DFT results

[r2SCAN+D3] amorphous S-Sb (18 at.% Sb, balance S) (remark: a learned potential made the glass; the network and its density may be an artifact of the potential): formation energy = -0.035 eV per atom